First-principles data

* PtLi2Cu4 (I4/mmm): DFT (PBEsol) lowest Γ-point phonon frequency excluding acoustic modes (imaginary reported as negative) 59.92 cm^-1, phonon-limited in-plane resistivity ρ_ab at 300 K 7.034 μΩ·cm, ρ_c (phonon-limited, 300 K) 7.218 μΩ·cm, λ 0.213, electron MFP at 300 K 17.72 nm